Calculated properties

- In6GaP4As3 in R3m: AK13 calculated Eg 0.91 eV
- Mo2LaSi2C in P4/mmm, No. 123: r²SCAN length of lattice vector a 4.236 Å, unit-cell parameter c 5.480 Å, ρ 6.739 g/cc, mean nearest-neighbour distance 2.338 Å